Calculated properties

compound	space group	system	method	remark	top zone-centre optical mode [cm⁻¹]
Co2NiSi3P6	C2	under an applied pressure of 8 GPa	HSE06	doubtful: the cells may differ in a second way, such as a distortion that only some of them made, so their differences needn't come from the stated change; without LO-TO splitting	609
SrGa2P2	R-3m	-	r2SCAN	without LO-TO splitting	317
Fr2RbH3	I4/mmm	under biaxial strain of -3% in the (100) plane, other dimensions fixed	PBEsol	without LO-TO splitting	684
MgCd2Zn2O5	R3m	+1% biaxial strain in the (10-10) plane	HSE06	without LO-TO splitting	626
AgGa3As2Te2	P-4m2	-	PET-MAD-S 1.6 (machine-learned potential)	without LO-TO splitting	254
BaCaZn2Ge2	P-3m1	-	r2SCAN	without LO-TO splitting	213
Ta6C5	C2/m	+1% biaxial strain in the (001) plane	r2SCAN	without LO-TO splitting	719
TaWMo4	Cmmm	under biaxial strain of -3% in the (010) plane, other dimensions fixed	HSE06	without LO-TO splitting	311